Simulation summary

r2SCAN+rVV10 gives a gain peak (mostly the symmetric B-H stretch of BH2 bonded to two Ge) in the infrared difference spectrum (after less before, reacting groups only, field normal to the surface, 20 cm-1 line width) of the step BH3(g) + H* → BH2* + H2(g) (at a surface Ge atom next to Ge) on H-capped (001) face of silicon with 2×1 periodicity (2.4 nm² supercell) (remark: not checked against measurements; this method's intensities are noisy on Si and Ge, and weak ones by twofold or more; the product may have lower forms) an IR intensity gain per cell, expressed as a single line of equal peak height of 22 km/mol.

r2SCAN+rVV10 gives a gain peak (mostly the free N-H stretch of weakly hydrogen-bonded NH2 bonded to Hf and Si) in the infrared difference spectrum (after less before, reacting groups only, field normal to the surface, 20 cm-1 line width) of the step N-H* + Hf(NEtMe)4 → N-Hf(NEtMe)3* + HNEtMe on low-cristobalite SiO$_2$(101) (NH$_2$ coverage: 4.9 nm⁻²) (1.6 nm² supercell) (remark: not checked against measurements; one of several forms of this termination; the product may have lower forms) an IR intensity gain per cell, expressed as a single line of equal peak height of 21 km/mol.